Simulation summary

I at the Se position (3-fold site) in γ-Sr₂GeSe₄ (1 in every 16 substituted) was studied in r2SCAN+rVV10, where its energy of substitution equals 0.63 eV.